Calculations on Si3C2Ge(100) surface in Pmn21 (6.2 Å slab) with HSE06 hybrid DFT yield a calculated band gap of 0.7 eV.
Calculations on MgCa5S6 in C2/m with DFT (PBEsol) yield a calculated band gap of 2.3 eV.
With DFT-LDA, we obtain for SnBe2SiP4(100) surface in I-4 (5.2 Å slab) a calculated band gap of 0.1 eV.
Calculations on BiMnS2Br(100) surface in C2/m (18.7 Å slab) with HISS (remark: not the ground state) yield a calculated band gap of 1.7 eV.
With HSE06 hybrid DFT, we obtain for Sn3TeO4Br2 in Amm2 a calculated band gap of 2.0 eV.
Calculations on Al3Co2RhHf3 in P-62m with HSE06 hybrid DFT yield a calculated band gap of 0.0 eV.
With HSE03, we obtain for Pt4S6TeSe in Cm a calculated band gap of 0.4 eV.
With HSE06 hybrid DFT, we obtain for FeYGe(100) surface in I4/mmm (4.0 Å slab) a calculated band gap of 0.0 eV.